| crystal | case | method | remark | ¹¹⁵In isotropic hyperfine coupling constant [MHz] | A_min(¹¹⁵In) (hyperfine principal value of smallest magnitude) [MHz] | A_mid(¹¹⁵In) (hyperfine principal value of intermediate magnitude) [MHz] | ¹¹⁵In hyperfine coupling tensor principal component (largest in magnitude) [MHz] |
|---|---|---|---|---|---|---|---|
| amorphous InGaZnO4 (cooled at 3 K/ps) | In atom (neighbours O at 2.09, 2.14, 2.20, 2.24, 2.27 and 2.58 Å; nearest metal Ga at 3.14 Å; 4.97 Å from the defect) at an O vacancy holding one H (charge 0; as H on metal; the missing O was bonded to 1 In, 1 Ga and 1 Zn; nearest metals Ga at 2.0 Å, In at 2.0 Å, Zn at 2.1 Å, Zn at 2.8 Å and Ga at 3.0 Å) | r2SCAN | not checked against measurements; a learned potential made the glass; it may ionize in a larger cell; this method's Ga and In couplings were 30 to 70% too small in two measured radicals; the isotropic part lacks core polarization; this form is never the stable one in HSE06 | 149 | 148 | 149 | 151 |